Calculated properties

polar corundum GaFeO<sub>3</sub> by DFT (r2SCAN) (remark: not the ground state) -> formation energy -1.83 eV/atom
ordered Sn<sub>0.25</sub>Si<sub>0.75</sub>C in P-43m, No. 215 by DFT (PBEsol) (remark: without LO-TO splitting) -> highest zone-center phonon 764 cm-1
ordered Hf<sub>0.5</sub>Ti<sub>0.5</sub>O<sub>2</sub> in P-4m2, No. 115 by DFT (r2SCAN) -> lattice constant a 3.476 Å, lattice constant c 5.160 Å, density 7.731 g/cm³, mean distance to the nearest neighbour 1.976 Å, shortest distance from Hf to its first shell of neighbours 1.998 Å, longest distance from Hf to its first shell of neighbours 1.998 Å [experiment: Hf0.5Ti0.5O2 (Pbcn): density 7.21 g/cm³]
ordered Ge<sub>2.5</sub>Si<sub>0.5</sub>N<sub>4</sub> in F-43m, No. 216 by DFT (PBEsol) (remark: doubtful: it includes the strain energy of another functional's geometry) -> formation energy -0.23 eV/atom
cadmium metastannate (CdSnO<sub>3</sub>) in R32, No. 155, ε<sub>biax</sub> = -1.5% in the (0001) plane by DFT (PBEsol) -> lowest optical phonon at the zone centre (negative if imaginary) 82.94 cm⁻¹
FeBC in P6<sub>3</sub>mc, No. 186 by optB86b-vdW -> density of states within about 0.2 eV of the Fermi level 0.464 states/eV per atom, spin polarisation near the Fermi level -27.10 %, largest spin moment on one atom 2.458 μB
Ga<sub>2</sub>InN<sub>3</sub> in P-3m1, No. 164 by PET-MAD-S 1.6 (machine-learned potential) -> elastic constant C44 112.7 GPa, Poisson's ratio (Hill average) 0.276, longitudinal speed of sound in a polycrystal 6.963 km/s, transverse speed of sound in a polycrystal 3.872 km/s, elastic Debye temperature 587.2 K
Hf<sub>2</sub>ZrTiO<sub>8</sub> in Pm, No. 6, ε<sub>biax</sub> = -0.8% in the (001) plane by DFT (PBEsol) -> volume 10.9 Å³/atom
W<sub>3</sub>N<sub>8</sub> in Cmmm, No. 65, ε<sub>biax</sub> = -1% in the (100) plane by rev-vdW-DF2 -> density of states within about 0.4 eV of the Fermi level 0.730 states/eV per atom
Cd2BeS2Se in P3m1 by DFT (PBEsol) -> electron effective mass 0.14 m_e
hafnium germanate (HfGeO<sub>4</sub>) in P-4m2, No. 115 by DFT (PBEsol) (remark: doubtful) -> hole mass (harmonic mean over directions) 1.546 m_e
InScN2 in P3m1 by GW (G0W0 from PBE) -> computed band gap 2.04 eV
Mg<sub>3</sub>SeTe<sub>2</sub> in Imm2, No. 44, +2.25% biaxial strain parallel to (010), zero out-of-plane strain by DFT-LDA -> computed band gap 1.97 eV
zirconium trisulphide (ZrS<sub>3</sub>) in P2<sub>1</sub>/m, No. 11 by PBE+D3(BJ) (remark: doubtful) -> mean electronic relative permittivity 8.022, long-wavelength refractive index (mean over directions) 2.832
WMo3S3Se5 in P3m1, -3.6% biaxial strain in the (0001) plane, other dimensions held by DFT (PBEsol) -> computed band gap 0.18 eV
antifluorite Mg2Sn in Fm-3m by AM05 (remark: doubtful) -> density of states within about 0.2 eV of the Fermi level 0.091 states/eV per atom
rhombohedral BiAlO<sub>3</sub> in R3c, No. 161, ε<sub>biax</sub> = -1% in the (0001) plane by DFT (r2SCAN) -> computed smallest direct gap 3.435 eV
TiMoSi2 in Pmmm by DFT-LDA -> lowest optical phonon at the zone centre (negative if imaginary) -109.3 cm⁻¹
ZrMoSeTe3 in P3m1 by rSCAN (remark: doubtful: it includes the strain energy of another functional's geometry) -> formation energy -0.71 eV/atom
vacancy-ordered double perovskite cesium chlorostannate in Fm-3m, No. 225 by DFT (PBEsol) -> electron effective mass 0.54 m_e
NbSiC2 in P3m1, -0.8% biaxial strain in the (0001) plane by DFT-LDA -> density of states within about 0.4 eV of the Fermi level 0.381 states/eV per atom
BiMnS<sub>3</sub> in C2/m, No. 12 by r2SCAN+rVV10 -> largest spin moment on one atom 3.041 μB
rocksalt yttrium monoarsenide in Fm-3m, No. 225, -2.25% uniaxial strain parallel to [001] by DFT (PBEsol) (remark: without LO-TO splitting) -> highest zone-center phonon 220 cm-1
In<sub>6</sub>SbAs<sub>2</sub>P<sub>3</sub> in P31m, No. 157, ε<sub>biax</sub> = -1% in the (0001) plane by PET-MAD-S 1.6 (machine-learned potential) -> energy relative to the unstrained cell 2.132 meV/atom, mean in-plane stress, positive in tension -1.234 GPa